First-principles data

5-layer stack of MoS2 in AbA CaC AcA BaB AbA stacking, sites lettered from the bottom, anions in capitals
functional: r2SCAN+rVV10
remark: not checked against measurements
conduction band minimum at K relative to the top vacuum level: -4.387 eV
layer-resolved CBM weight (layer 1, numbered bottom to top): 0.00 %
layer-resolved CBM weight (layer 2, numbered bottom to top): 0.00 %
layer-resolved CBM weight (layer 3, numbered bottom to top): 0.00 %
layer-resolved CBM weight (layer 4, numbered bottom to top): 100 %
layer-resolved CBM weight (layer 5, numbered bottom to top): 0.00 %

5-layer stack of BN in Ab Bc Cb Bc Ca stacking, sites lettered from the bottom, anions in capitals
functional: HSE06 on r2SCAN+rVV10 geometries
remark: not checked against measurements
conduction band minimum at M relative to the top vacuum level: -0.925 eV
layer-resolved CBM weight (layer 1, numbered bottom to top): 7 %
layer-resolved CBM weight (layer 2, numbered bottom to top): 25 %
layer-resolved CBM weight (layer 3, numbered bottom to top): 40 %
layer-resolved CBM weight (layer 4, numbered bottom to top): 22 %
layer-resolved CBM weight (layer 5, numbered bottom to top): 6 %

5-layer WSe2 slab with the stacking sequence AbA BcB AbA BcB AbA, sites lettered from the bottom, anions in capitals
functional: rev-vdW-DF2 with spin-orbit coupling
remark: not checked against measurements
conduction band edge E_c at 0.56 of the Γ–K distance from the zone center, relative to the vacuum level on the upper side: -4.093 eV
layer-resolved CBM weight (layer 1, numbered bottom to top): 10 %
layer-resolved CBM weight (layer 2, numbered bottom to top): 21 %
layer-resolved CBM weight (layer 3, numbered bottom to top): 37 %
layer-resolved CBM weight (layer 4, numbered bottom to top): 21 %
layer-resolved CBM weight (layer 5, numbered bottom to top): 10 %

5-layer stack of WS2 in AbA CaC AbA CaC AcA stacking, sites lettered from the bottom, anions in capitals
functional: rev-vdW-DF2 with spin-orbit coupling
remark: not checked against measurements
conduction band edge E_c at 0.53 of the Γ–K distance from the zone center, relative to the vacuum level on the upper side: -4.365 eV
layer-resolved CBM weight (layer 1, numbered bottom to top): 9 %
layer-resolved CBM weight (layer 2, numbered bottom to top): 29 %
layer-resolved CBM weight (layer 3, numbered bottom to top): 26 %
layer-resolved CBM weight (layer 4, numbered bottom to top): 30 %
layer-resolved CBM weight (layer 5, numbered bottom to top): 6 %